crystalline Ti3ZrN4 on an Al2O3 substrate by r2SCAN with HSE06 band edges (remark: a learned potential made the glass; doubtful) -> hole barrier height 5.038 eV
rhombohedral Ni3Se2 (10-11) grown on orthorhombic CaBr2 (100) by r2SCAN+rVV10 (remark: this method failed a lab check: work of separation) -> separation work 0.42 J/m^2
TaB2/6H-SiC (0001) Schottky contact by DFT (r2SCAN) -> energy per unit interface area 1.41 J/m^2
Yb/AlAs (110) Schottky contact by r2SCAN with HSE06 band edges (remark: this method failed a lab check: a barrier's change between two contacts on one III–V crystal; this method failed a lab check: a barrier's change between two nitrides or other such compounds on Si or Ge) -> electron barrier height 0.52 eV, hole barrier height 1.47 eV